Calculated properties

## Ca4MgTe5 (R-3m, #166)
HSE06 results
electronic permittivity: 6.12
refractive index: 2.47
birefringence: 0.003
reflectance below the gap: 0.180
electronic polarisability: 46.3 Å³ per formula unit

## Ca4Ta2O9 (P-3c1)
HSE06 results
electronic permittivity: 3.45
refractive index: 1.86
birefringence: 0.029
reflectance below the gap: 0.090
electronic polarisability: 21.7 Å³ per formula unit

## Na2SiO3 (Cmc2_1, #36)
r2SCAN results
electronic permittivity: 2.33
ionic permittivity: 2.83
refractive index: 1.53
birefringence: 0.015
reflectance below the gap: 0.043
electronic polarisability: 5.60 Å³ per formula unit
expt.: refractive index = 1.52 (orthorhombic, single listed value)

## BiGaO2S (P4mm, #99)
r2SCAN results
electronic permittivity: 6.43
ionic permittivity: 22.2
refractive index: 2.53
birefringence: 0.254
reflectance below the gap: 0.189
electronic polarisability: 12.4 Å³ per formula unit

## MgGa2GeO6 (C2/c, #15)
HSE06 results
electronic permittivity: 3.13
refractive index: 1.77
birefringence: 0.017
reflectance below the gap: 0.077
electronic polarisability: 11.7 Å³ per formula unit

## RbTmO2 (R-3m, #166)
HSE06 results
electronic permittivity: 3.31
refractive index: 1.82
birefringence: 0.075
reflectance below the gap: 0.085
electronic polarisability: 6.80 Å³ per formula unit

## Bi6TiO8(PO4)2 (C2, #5)
r2SCAN results
electronic permittivity: 4.94
ionic permittivity: 31.8
refractive index: 2.22
birefringence: 0.086
reflectance below the gap: 0.144
electronic polarisability: 46.8 Å³ per formula unit

## CdGaSbSe (R3m, #160)
r²SCAN and r²SCAN+rVV10 results
electronic permittivity: 10.2
ionic permittivity: 2.66
refractive index: 3.19
birefringence: 0.187
reflectance below the gap: 0.273
electronic polarisability: 20.4 Å³ per formula unit

## Mg4As2O (I4/mmm)
HSE06 results
electronic permittivity: 7.99
refractive index: 2.83
birefringence: 0.016
reflectance below the gap: 0.228
electronic polarisability: 19.2 Å³ per formula unit

## MgV2O6 (Amm2, #38)
r2SCAN results
electronic permittivity: 3.38
ionic permittivity: 8.65
refractive index: 1.84
birefringence: 0.472
reflectance below the gap: 0.087
electronic polarisability: 14.1 Å³ per formula unit

## AgScW2O8 (C2/c)
r2SCAN results
electronic permittivity: 5.18
ionic permittivity: 11.2
refractive index: 2.27
birefringence: 0.144
reflectance below the gap: 0.152
electronic polarisability: 20.5 Å³ per formula unit

## Y2MgZrO6 (P2_1/c, #14)
HSE06 results
electronic permittivity: 3.90
refractive index: 1.98
birefringence: 0.051
reflectance below the gap: 0.107
electronic polarisability: 14.3 Å³ per formula unit